Computed values

Formula; Space group; Method; Theoretical E_gap [eV]
AuO; C2/c; r²SCAN+rVV10; 0.0
Ta2W3CrN6; C2/m; PBEsol+DMFT; 0.0